Compound, Case, Functional, Remark, Result
H:Si(001)-2×1, "reaction GaCH3(g) + H* → GaH(CH3)* (insertion in a surface bond) at a surface Si atom, in-plane supercell area of 2.36 nm²", r²SCAN+rVV10, so low a frequency is only rough, transition-state ν_imag (lower bound) 139 cm^-1
α-quartz SiO2(0001) surface with 9.7 F atoms/nm², "etch step (*O)SiF3 + HF(g) + HF(g) → *OH + HF(g) + SiF4(g) (HF breaking the last Si-O back bond, with a second HF as the proton's relay; once the site has reacted with 1 HF), simulation cell of 1.44 nm²", r²SCAN+rVV10, the saddle covers only a later part of the step, transition-state imaginary frequency ν‡ (lower limit) 212 cm^-1